First-principles data

bare monoclinic HfO2(-111), intact adsorbed dicobalt hexacarbonyl tert-butylacetylene, coverage 0.76 per nm²
functional: r2SCAN on r2SCAN+rVV10 geometries
remark: at best metastable, as a reacted form is lower
adsorbate-induced vacuum level shift relative to the adsorbate-free surface: -0.06 eV

bare, unpassivated (-111) surface of the monoclinic polymorph of ZrO2, intact adsorbed WF6, coverage 0.75 per nm²
functional: r2SCAN on r2SCAN+rVV10 geometries
remark: at best metastable, as a reacted form is lower
adsorbate-induced vacuum level shift relative to the adsorbate-free surface: 0.57 eV

bare GaN(10-10) surface, reacted NF3 (split into N2 (with N from the slab, on Ga) and 3 × F (on Ga)), coverage 1.01 per nm²
functional: r2SCAN on r2SCAN+rVV10 geometries
remark: other products may be lower
adsorbate-induced vacuum level shift relative to the adsorbate-free surface: 0.82 eV

bare Si0.5Ge0.5(100), with buckled dimers (p(2×2)), intact adsorbed H2S, coverage 0.82 per nm²
functional: r2SCAN on r2SCAN+rVV10 geometries
remark: one random arrangement of the alloy; at best metastable, as a reacted form is lower
adsorbate-induced vacuum level shift relative to the adsorbate-free surface: -0.41 eV

H-terminated Si(100)-(2×1) (one H per dimer atom), intact adsorbed Ta(NMe2)5, coverage 0.85 per nm²
functional: r2SCAN on r2SCAN+rVV10 geometries
adsorbate-induced vacuum level shift relative to the adsorbate-free surface: -0.34 eV

α-cristobalite SiO2(101) with 2.4 OSiMe3 and 2.4 OH per nm², intact adsorbed Si(OEt)4, coverage 0.61 per nm²
functional: r2SCAN on r2SCAN+rVV10 geometries
remark: one of several forms of this termination
adsorbate-induced vacuum level shift relative to the adsorbate-free surface: -0.34 eV

amorphous Ta2O5 with 4.7 OH per nm², intact adsorbed acetic acid, coverage 0.79 per nm²
functional: r2SCAN on r2SCAN+rVV10 geometries
remark: one small patch, and a learned potential made the glass; the surface is metastable, as it has a lower form; at best metastable, as a reacted form is lower
adsorbate-induced vacuum level shift relative to the adsorbate-free surface: -0.19 eV